| Formula | Symmetry | System | Functional | Result |
|---|---|---|---|---|
| MoReS$_2$Se$_2$ | P$\bar{6}$m2 | (0001) plane strained biaxially by +1.5% | r²SCAN+D3(BJ) | near-Fermi-level density of states (DOS, window half-width ≈ 0.2 eV) 0.598 states/eV per atom; energy relative to the unstrained structure 4.301 meV/atom; average of the two in-plane principal stresses (tension taken as positive) 1.951 GPa |
| Se$_2$Ti | Fm$\bar{3}$m | under 2 GPa pressure | PBE | near-Fermi-level density of states (DOS, window half-width ≈ 0.2 eV) 1.056 states/eV per atom; mean Fermi velocity ⟨v$_F$⟩ 2.456 10⁵ m/s; near-E$_F$ spin polarization 80.48 %; max. atomic spin moment m$_s$ 0.348 μ_B; H − H(P42/nmc) 52.35 meV/atom |
| LaSi$_2$Ti | Pmn2$_1$ | - | PBE | near-Fermi-level density of states (DOS, window half-width ≈ 0.2 eV) 0.698 states/eV per atom |
| Cu$_2$Th | P6/mmm | - | rVV10 | near-Fermi-level density of states (DOS, window half-width ≈ 0.2 eV) 0.763 states/eV per atom; mean Fermi velocity ⟨v$_F$⟩ 3.948 10⁵ m/s |